First-principles data

| compound | symmetry | case | theory | remark | result |
|---|---|---|---|---|---|
| La9C48O8 | P-3m1 | - | r2SCAN+rVV10 | - | mean surface energy of the equilibrium shape 0.90 J/m²; share of the equilibrium shape on its main form of face 66 %; flatness of the equilibrium shape 5.6; elongation of the equilibrium shape 1; sphericity of the equilibrium shape 0.60; formation energy of a 5 nm particle -0.661 eV per atom |
| tetragonal IrPrGe | #129 | face: (0 0 1) | r²SCAN | - | mean surface energy of the equilibrium shape 0.85 J/m²; share of the equilibrium shape on its main form of face 47 %; flatness of the equilibrium shape 2.17; elongation of the equilibrium shape 1; sphericity of the equilibrium shape 0.83; formation energy of a 5 nm particle -0.692 eV per atom |
| BaCo2P2 | I4/mmm | face: (0 0 1) | r²SCAN | - | mean surface energy of the equilibrium shape 0.96 J/m²; flatness of the equilibrium shape 1.44; elongation of the equilibrium shape 1; formation energy of a 5 nm particle -0.719 eV per atom; share of the equilibrium shape on {001} 15 % |
| tetragonal Re2Mo3Ba3Cs2O20 | #88 | - | r²SCAN | - | mean surface energy of the equilibrium shape 0.23 J/m²; share of the equilibrium shape on its main form of face 55 %; flatness of the equilibrium shape 2.95; elongation of the equilibrium shape 1; sphericity of the equilibrium shape 0.77; formation energy of a 5 nm particle -2.419 eV per atom |
| pilsenite (Bi4Te3) | - | - | r2SCAN+D4 | - | mean surface energy of the equilibrium shape 0.31 J/m²; share of the equilibrium shape on its main form of face 45 %; flatness of the equilibrium shape 2.24; elongation of the equilibrium shape 1; sphericity of the equilibrium shape 0.82; formation energy of a 5 nm particle -0.102 eV per atom |
| rhombohedral V6LiO7 | #148 | - | r²SCAN | - | mean surface energy of the equilibrium shape 1.33 J/m²; share of the equilibrium shape on its main form of face 96 %; flatness of the equilibrium shape 1; elongation of the equilibrium shape 1.03; sphericity of the equilibrium shape 0.82; formation energy of a 5 nm particle -2.221 eV per atom |
| monoclinic SbS | #14 | - | r2SCAN+rVV10 | - | mean surface energy of the equilibrium shape 0.19 J/m²; share of the equilibrium shape on its main form of face 27 %; flatness of the equilibrium shape 1.07; elongation of the equilibrium shape 1.16; sphericity of the equilibrium shape 0.94; formation energy of a 5 nm particle -0.180 eV per atom |
| monoclinic Ca4LiNaRb2I12 | #12 | - | r2SCAN+rVV10 | with most of the surface rearranged | mean surface energy of the equilibrium shape 0.15 J/m²; share of the equilibrium shape on its main form of face 58 %; flatness of the equilibrium shape 3.01; elongation of the equilibrium shape 1.04; formation energy of a 5 nm particle -1.654 eV per atom |
| triclinic K2Si4O9 | #2 | - | r²SCAN | - | mean surface energy of the equilibrium shape 0.40 J/m²; share of the equilibrium shape on its main form of face 42 %; flatness of the equilibrium shape 1; elongation of the equilibrium shape 2.77; sphericity of the equilibrium shape 0.73; formation energy of a 5 nm particle -2.765 eV per atom |
| hexagonal Ti8Na3B18 | #187 | - | r2SCAN+rVV10 | with most of the surface rearranged | mean surface energy of the equilibrium shape 0.87 J/m²; share of the equilibrium shape on its main form of face 81 %; flatness of the equilibrium shape 9.19; elongation of the equilibrium shape 1; sphericity of the equilibrium shape 0.47 |
| tetragonal Ni5Sr2KGe5 | #129 | - | r2SCAN+rVV10 | - | mean surface energy of the equilibrium shape 0.31 J/m²; share of the equilibrium shape on its main form of face 81 %; flatness of the equilibrium shape 8.77; elongation of the equilibrium shape 1 |
| LiMg2Cu3 | P63/mmc | face: (0 0 1) | r²SCAN | - | mean surface energy of the equilibrium shape 1.17 J/m²; flatness of the equilibrium shape 1.05; elongation of the equilibrium shape 1; sphericity of the equilibrium shape 0.98; formation energy of a 5 nm particle 0.026 eV per atom; share of the equilibrium shape on {0001} 10 % |
| trigonal Hf3MnSe7 | #147 | - | r2SCAN+U | - | mean surface energy of the equilibrium shape 0.32 J/m²; share of the equilibrium shape on its main form of face 51 %; flatness of the equilibrium shape 2.95; elongation of the equilibrium shape 1; sphericity of the equilibrium shape 0.76; formation energy of a 5 nm particle -1.341 eV per atom |
| RbNaSr2Ir6Si6 | P4mm | - | r2SCAN+rVV10 | - | mean surface energy of the equilibrium shape 0.48 J/m²; share of the equilibrium shape on its main form of face 79 %; flatness of the equilibrium shape 7.2; elongation of the equilibrium shape 1; sphericity of the equilibrium shape 0.52; formation energy of a 5 nm particle -0.621 eV per atom |
| orthorhombic ReUB4 | #65 | - | r²SCAN | - | mean surface energy of the equilibrium shape 2.60 J/m²; share of the equilibrium shape on its main form of face 45 %; flatness of the equilibrium shape 1.06; elongation of the equilibrium shape 1.03; sphericity of the equilibrium shape 0.94; formation energy of a 5 nm particle -0.364 eV per atom |
| trigonal BaSi2 | - | face: (0 0 1) | r²SCAN | - | mean surface energy of the equilibrium shape 0.50 J/m²; share of the equilibrium shape on its main form of face 27 %; flatness of the equilibrium shape 1; elongation of the equilibrium shape 1.39; sphericity of the equilibrium shape 0.93; formation energy of a 5 nm particle -0.321 eV per atom |
| monoclinic Fe2Zn4O7 | #10 | - | r2SCAN+U | - | mean surface energy of the equilibrium shape 0.44 J/m²; share of the equilibrium shape on its main form of face 38 %; flatness of the equilibrium shape 1.47; elongation of the equilibrium shape 1.94; sphericity of the equilibrium shape 0.80; formation energy of a 5 nm particle -1.500 eV per atom |
| RbScHf2Se6 | P-31m | - | r²SCAN | - | mean surface energy of the equilibrium shape 0.30 J/m²; share of the equilibrium shape on its main form of face 46 %; flatness of the equilibrium shape 2.34; elongation of the equilibrium shape 1; sphericity of the equilibrium shape 0.81; formation energy of a 5 nm particle -1.633 eV per atom |
| monoclinic LaSiO2N | #15 | - | r²SCAN | - | mean surface energy of the equilibrium shape 1.17 J/m²; share of the equilibrium shape on its main form of face 27 %; flatness of the equilibrium shape 1.04; elongation of the equilibrium shape 1.23; sphericity of the equilibrium shape 0.92; formation energy of a 5 nm particle -2.736 eV per atom |
| TeO2 | P212121 | - | r2SCAN+rVV10 | - | mean surface energy of the equilibrium shape 0.56 J/m²; share of the equilibrium shape on its main form of face 49 %; flatness of the equilibrium shape 1.35; elongation of the equilibrium shape 1.04; sphericity of the equilibrium shape 0.88; formation energy of a 5 nm particle -1.044 eV per atom |
| BaSrSc6Ti2Os6Sb2 | P4mm | - | r²SCAN | - | mean surface energy of the equilibrium shape 0.61 J/m²; share of the equilibrium shape on its main form of face 76 %; flatness of the equilibrium shape 5.85; elongation of the equilibrium shape 1; sphericity of the equilibrium shape 0.58; formation energy of a 5 nm particle -0.555 eV per atom |
| tetragonal Ru2KP2 | #139 | face: (0 0 1) | r²SCAN | - | mean surface energy of the equilibrium shape 0.82 J/m²; share of the equilibrium shape on its main form of face 51 %; flatness of the equilibrium shape 3.39; elongation of the equilibrium shape 1; sphericity of the equilibrium shape 0.75; formation energy of a 5 nm particle -0.573 eV per atom |
| orthorhombic SbAs3O6 | #19 | - | r2SCAN+rVV10 | - | mean surface energy of the equilibrium shape 0.27 J/m²; share of the equilibrium shape on its main form of face 63 %; flatness of the equilibrium shape 1.67; sphericity of the equilibrium shape 0.80; formation energy of a 5 nm particle -1.264 eV per atom |
| tetragonal Th3SrSb2 | #129 | - | r2SCAN+rVV10 | - | mean surface energy of the equilibrium shape 0.83 J/m²; share of the equilibrium shape on its main form of face 46 %; flatness of the equilibrium shape 1.93; elongation of the equilibrium shape 1; sphericity of the equilibrium shape 0.85; formation energy of a 5 nm particle -0.585 eV per atom |
| ZrTa2 | I4/mmm | - | r²SCAN | - | mean surface energy of the equilibrium shape 1.90 J/m²; share of the equilibrium shape on its main form of face 34 %; flatness of the equilibrium shape 1.45; elongation of the equilibrium shape 1; sphericity of the equilibrium shape 0.90; formation energy of a 5 nm particle 0.377 eV per atom |
| orthorhombic Zn2InO5B | #55 | - | r²SCAN | - | mean surface energy of the equilibrium shape 1.05 J/m²; share of the equilibrium shape on its main form of face 30 %; flatness of the equilibrium shape 1.39; elongation of the equilibrium shape 1.37; sphericity of the equilibrium shape 0.86; formation energy of a 5 nm particle -1.859 eV per atom |
| orthorhombic Ga24Th10RbCs4 | #25 | - | r2SCAN+rVV10 | - | mean surface energy of the equilibrium shape 0.26 J/m²; share of the equilibrium shape on its main form of face 83 %; flatness of the equilibrium shape 8.21; sphericity of the equilibrium shape 0.47 |
| trigonal Sn10AgIr11Te2 | #164 | - | r²SCAN | - | mean surface energy of the equilibrium shape 0.81 J/m²; share of the equilibrium shape on its main form of face 53 %; flatness of the equilibrium shape 2.07; elongation of the equilibrium shape 1; sphericity of the equilibrium shape 0.78; formation energy of a 5 nm particle -0.057 eV per atom |
| tetragonal Li3PO4 | #121 | - | r²SCAN | - | mean surface energy of the equilibrium shape 0.95 J/m²; share of the equilibrium shape on its main form of face 52 %; flatness of the equilibrium shape 1; elongation of the equilibrium shape 1.12; sphericity of the equilibrium shape 0.93; formation energy of a 5 nm particle -2.496 eV per atom |
| hexagonal Ni5Fe6Ca4 | #189 | - | r²SCAN | - | mean surface energy of the equilibrium shape 1.23 J/m²; share of the equilibrium shape on its main form of face 37 %; flatness of the equilibrium shape 1; elongation of the equilibrium shape 1.32; sphericity of the equilibrium shape 0.95; formation energy of a 5 nm particle 0.256 eV per atom |
| rhombohedral Bi4Y5K3Se2 | #166 | face: (0 1 14) | r2SCAN+rVV10 | - | mean surface energy of the equilibrium shape 0.35 J/m²; share of the equilibrium shape on its main form of face 50 %; flatness of the equilibrium shape 2.54; elongation of the equilibrium shape 1; formation energy of a 5 nm particle -1.088 eV per atom |
| V5B2HSe | I4/mcm | face: (0 0 1) | r²SCAN | - | mean surface energy of the equilibrium shape 2.15 J/m²; share of the equilibrium shape on its main form of face 31 %; flatness of the equilibrium shape 1.42; elongation of the equilibrium shape 1; sphericity of the equilibrium shape 0.93; formation energy of a 5 nm particle -0.481 eV per atom |